First-principles data

Compound & Symmetry & System & Theory & Remark & Result \\
\hline
Hf3GaC2 & P63/mmc & neutral Ga-on-C antisite, 36-atom cell & r²SCAN & - & electronic density of states near the Fermi level (within about 0.4 eV) 0.277 states/eV per atom \\
tetragonal ordered Hf$_{0.75}$Zr$_{0.25}$O$_2$ & I-42m & Sc substituting for Zr ($\mathrm{Sc_{Zr}}$), 1 in every 5 substituted & r²SCAN & - & energy of substitution 2.95 eV \\
L12 TaCo$_3$ & - & Au substituting for Ta ($\mathrm{Au_{Ta}}$), 1 in every 8 substituted & PET-OMat-S (machine-learned potential) & - & energy of substitution 2.89 eV \\
Mn3Al2B2 & Cmmm & (100) surface, 4.3 Å film & r²SCAN & - & electron work function 4.22 eV \\
orthorhombic Ba$_2$AuCu & Pmc2$_1$ & neutral Ba monovacancy ($\mathrm{V_{Ba}}$) (next to 4 Au and 3 Cu), 32-atom cell, chemical potentials of the pure elements & PBEsol & - & E$_f$ 1.86 eV \\
tetragonal NbFeNi$_2$ & I4/mmm & - & r²SCAN & - & lattice constant a 3.652 Å; unit-cell edge length c 7.461 Å \\
triclinic In$_3$AsSb$_2$ & P1 & neutral As monovacancy ($\mathrm{V_{As}}$), 36 atoms/cell & r²SCAN & doubtful: a label or description may not fit the structure that was computed & electronic density of states near the Fermi level (within about 0.4 eV) 0.378 states/eV per atom \\
monoclinic VCr$_7$C$_4$O$_4$ & Cm & - & PBEsol & doubtful & mean interatomic distance between vanadium and its 6 nearest neighbouring atoms 2.083 Å \\
Mg2AgGaS4 & I-42m & - & SevenNet-0 (machine-learned potential) & - & bulk elastic modulus 54 GPa \\
CsCl-type IrAl & - & - & r2SCAN+rVV10 & - & electronic density of states near the Fermi level (within about 0.4 eV) 0.317 states/eV per atom \\
tetragonal TaNb$_2$W$_3$ & P4/mmm & (110) face, d$_{slab}$ = 9.1 Å & PBEsol & - & electronic density of states near the Fermi level (within about 0.2 eV) 0.789 states/eV per atom \\
monoclinic W$_2$SnS$_5$Te & Cm & two-dimensional crystal, 1 monolayer & rVV10 & - & heat of formation -0.36 eV per atom \\
triclinic La$_6$GeP$_2$Te$_3$ & P-1 & neutral La monovacancy ($\mathrm{V_{La}}$) (next to 2 Ge, 1 P and 3 Te), 36-atom cell, chemical potentials of the pure elements & PET-MAD-S 1.6 (machine-learned potential) & - & E$_f$ 3.89 eV \\
monoclinic Ca$_3$Pd$_2$Sn$_3$ & C2/m & (010) face, d$_{slab}$ = 11.5 Å & HSE06 & - & electronic density of states near the Fermi level (within about 0.2 eV) 0.414 states/eV per atom \\
tetragonal Ca$_2$RuNiGe$_2$ & P-4m2 & Co substituting for Ru ($\mathrm{Co_{Ru}}$), 1 in every 4 substituted & r²SCAN & - & electronic density of states near the Fermi level (within about 0.4 eV) 0.564 states/eV per atom; degree of spin polarisation around E$_F$ 5.24 %; total magnetic moment per cell 1.99 μB; maximum local spin moment 1.503 μB \\
tetragonal Al$_5$NP$_4$ & I-4 & - & HSE06 & - & computed maximum bandgap in the neighbourhood of the Fermi energy 2.211 eV; computed HOMO-LUMO energy gap ΔE$_{HL}$ 2.211 eV \\